Computed values

| Formula | Case | Method | Remark | Energy of the transition state with respect to the separated reactants [eV] | Activation barrier relative to the adsorbed state [eV] | Transition-state energy difference between the inhibited and uninhibited surfaces (inhibited − uninhibited, each at its best site) [eV] | Reaction energy with the products still adsorbed, referenced to the separated reactants [eV] | Overall reaction energy, separated reactants to separated products [eV] |
|---|---|---|---|---|---|---|---|---|
| amorphous SiO2 with 4.1 OH per nm² | reaction O-H* + HfCpCl3 → O-Hf(C5H5)Cl2* + HCl (HfCpCl3 = trichloro(cyclopentadienyl)hafnium) at a full inhibitor layer of (dimethylamino)trimethylsilane (bound by SiMe3(NMe2) + H* → SiC3H9* + C2H7N; 2.8 per nm²), 1.45 nm² cell | optB88-vdW//r2SCAN+rVV10 | not checked against measurements; one patch of a glass that a learned potential made; the slab has a lower form | 1.41 | 2.17 | 1.95 | 0.98 | 0.79 |